Simulation summary

BiPt2Te3 (P-3m1, #164) by r2SCAN+rVV10 -> average volume per atom 25.4 Å³ per atom
O4TaTi (I41md, #109) by r2SCAN+U with independent particles and r2SCAN+U's gap, where absorption reaches 1 per μm (remark: 0.68 eV above the gap) -> E(α = 1 μm⁻¹) 1.94 eV
Ba3Mo2O9 (R-3c, #167) by r2SCAN meta-GGA -> net spin moment 0.00 μ_B/atom
(001)-oriented Cu3NaSe2 surface (C2/m, #12) by r2SCAN meta-GGA -> surface energy γ 0.25 J/m^2